Q: What does PBEsol give for FeB3 [P21/m]?
A: The density ρ is 5.14 g cm⁻³, the decomposition energy ΔE_d (compound minus competing phases) is 25 meV atom⁻¹ and the Fermi-level density of states is 0.04 per eV per atom.

Task: estimate the r2SCAN+U result for Sr2LuMn2FeO9 [P21/c].
Answer: density ρ 6.58 g cm⁻³ and decomposition energy ΔE_d (compound minus competing phases) 29 meV atom⁻¹

Q: What does r2SCAN+rVV10 give for Sn3Se5 [P-6m2]?
A: The density ρ is 6.01 g cm⁻³, the decomposition energy ΔE_d (compound minus competing phases) is 133 meV atom⁻¹, the E_coh is 3.31 eV atom⁻¹ and the Fermi-level density of states is 0.31 per eV per atom.

Task: estimate the r2SCAN result for Ba3Cu2O5 [P4/mmm].
Answer: density ρ 6.28 g cm⁻³, decomposition energy ΔE_d (compound minus competing phases) 165 meV atom⁻¹ and E_coh 4.70 eV atom⁻¹

Task: estimate the r2SCAN+rVV10 result for Rh5As4P [P21/c].
Answer: density ρ 8.12 g cm⁻³, decomposition energy ΔE_d (compound minus competing phases) 291 meV atom⁻¹, E_coh 4.84 eV atom⁻¹ and Fermi-level density of states 0.32 per eV per atom

Task: estimate the r2SCAN result for BaBi [P-62m].
Answer: density ρ 6.27 g cm⁻³ and E_coh 3.26 eV atom⁻¹

Q: What does r2SCAN give for Cr2Cu5Ga3 [P4/nmm]?
A: The density ρ is 8.08 g cm⁻³, the E_coh is 3.57 eV atom⁻¹ and the Fermi-level density of states is 0.283 per eV per atom.

Task: estimate the r2SCAN result for Ag2Cd5SnO8 [I4/mmm].
Answer: density ρ 8.09 g cm⁻³, decomposition energy ΔE_d (compound minus competing phases) 155 meV atom⁻¹, E_coh 3.34 eV atom⁻¹ and Fermi-level density of states 0.15 per eV per atom

Task: estimate the r2SCAN result for Fe2Be15B2 [R-3m].
Answer: density ρ 3.08 g cm⁻³, decomposition energy ΔE_d (compound minus competing phases) 19 meV atom⁻¹, E_coh 4.21 eV atom⁻¹ and Fermi-level density of states 0.06 per eV per atom

Task: estimate the r2SCAN result for Y3O4 [Fd-3m].
Answer: density ρ 5.03 g cm⁻³, decomposition energy ΔE_d (compound minus competing phases) 211 meV atom⁻¹, E_coh 6.87 eV atom⁻¹ and Fermi-level density of states 0.52 per eV per atom

Q: What does r2SCAN+U give for Cu2MnTiO6 [P1]?
A: The density ρ is 5.37 g cm⁻³ and the decomposition energy ΔE_d (compound minus competing phases) is 47 meV atom⁻¹.

Task: estimate the r2SCAN result for Th2Sc [Immm].
Answer: density ρ 9.50 g cm⁻³, E_coh 5.27 eV atom⁻¹ and Fermi-level density of states 1.542 per eV per atom

Task: estimate the r2SCAN result for BaAgNiMn3F11 [R3c].
Answer: density ρ 4.96 g cm⁻³, decomposition energy ΔE_d (compound minus competing phases) 63 meV atom⁻¹ and E_coh 4.49 eV atom⁻¹

Q: What does r2SCAN+U give for ZnFeVO5 [C2/c]?
A: The density ρ is 4.31 g cm⁻³ and the decomposition energy ΔE_d (compound minus competing phases) is 56 meV atom⁻¹.

Task: estimate the r2SCAN+rVV10 result for MgTiTe [P4/nmm].
Answer: density ρ 4.83 g cm⁻³, decomposition energy ΔE_d (compound minus competing phases) 54 meV atom⁻¹, E_coh 3.71 eV atom⁻¹ and Fermi-level density of states 0.36 per eV per atom

Q: What does r2SCAN give for TbFeC [P42/mmc]?
A: The density ρ is 7.82 g cm⁻³ and the Fermi-level density of states is 0.174 per eV per atom.

Task: estimate the r2SCAN+rVV10 result for Y5GeSe5 [C2/m].
Answer: density ρ 5.29 g cm⁻³, decomposition energy ΔE_d (compound minus competing phases) -20 meV atom⁻¹, E_coh 5.59 eV atom⁻¹ and Fermi-level density of states 0.20 per eV per atom

Q: What does r2SCAN+rVV10 give for GaS2 [P-4m2]?
A: The density ρ is 3.00 g cm⁻³, the decomposition energy ΔE_d (compound minus competing phases) is 273 meV atom⁻¹ and the E_coh is 3.47 eV atom⁻¹.

In the lab, ScF3 (Pm-3m) shows a density of 2.53 g/cm³ (293 K) and a cohesive energy of 5.86 eV per atom (heats of formation).
Task: estimate the r2SCAN result for ScF3 (scandium fluoride) [P6/mmm].
Answer: density ρ 2.37 g cm⁻³, decomposition energy ΔE_d (compound minus competing phases) 9 meV atom⁻¹ and E_coh 5.91 eV atom⁻¹

As measured, Mg3N2 (Ia-3) has a density of 2.712 g/cm³ (298 K) and a cohesive energy of 442.96 kcal/mol (enthalpy of atomisation at 298.15 K).
Q: What does r2SCAN give for Mg3N2 (magnesium nitride) [P63/mmc] (nonmagnetic calculation)?
A: The density ρ is 2.68 g cm⁻³ and the E_coh is 3.80 eV atom⁻¹.

Q: What does r2SCAN give for SrCu4O3 [Pbcn]?
A: The density ρ is 5.81 g cm⁻³, the decomposition energy ΔE_d (compound minus competing phases) is 37 meV atom⁻¹ and the E_coh is 4.36 eV atom⁻¹.

Q: What does r2SCAN+rVV10 give for VSb3S6 [P21/m]?
A: The density ρ is 4.33 g cm⁻³, the decomposition energy ΔE_d (compound minus competing phases) is 24 meV atom⁻¹ and the E_coh is 3.71 eV atom⁻¹.

Task: estimate the r2SCAN result for Ti3Pt5 [Amm2].
Answer: density ρ 15.19 g cm⁻³, E_coh 6.24 eV atom⁻¹ and Fermi-level density of states 0.556 per eV per atom

Task: estimate the r2SCAN+U+rVV10 result for AlZrF7 [C2/m] (nonmagnetic calculation).
Answer: density ρ 3.98 g cm⁻³